| Compound | Space group | Method | Magnetic moment [μB/atom] |
|---|---|---|---|
| cubic SrFe4P12 | Im-3 | r2SCAN | 0.09 |
| cubic NbMn4Ru | F-43m | r2SCAN | 0.00 |
| rhombohedral K3NpPu3Te8 | R-3m | r2SCAN+rVV10 | 0.80 |
| orthorhombic GaPuO3 | Pnma | r2SCAN+U | 1.00 |